* Cd3S2Se [Immm, no. 71], at 1.5 GPa: WC mean density of states in a window of roughly ±0.2 eV centred on EF 0.186 states/eV per atom